Simulation summary

1. a free-standing (001) film of 6 cation layers cut from polar orthorhombic (Pca21) HfO2, polar axis c, with 1 H2O taken up on each face per 26 Å² cell, faces named by its polarization as cut: r²SCAN on r²SCAN+rVV10 geometries (remark: not checked against measurements; the film left that phase as it relaxed, and what it became depends on the search; sensitive to the arrangement of H) ΔE$_{vac}$ (P+ surface minus P− surface) -0.47 eV
2. α-cristobalite SiO$_{2}$(101) with an F coverage of 4.9 nm⁻², etch step (*O)2SiF2 + F(g) → (*O)SiF3 + *O• (F• breaking the Si-O back bond, from the Si side; once the site has reacted with 1 HF), surface unit cell of 1.63 nm²: HSE06-D3(BJ)//r²SCAN+rVV10 (remark: not checked against measurements; a structure isn't fully relaxed) E$_{ads}$ of the reactant prior to reaction (more negative = stronger binding) -0.12 eV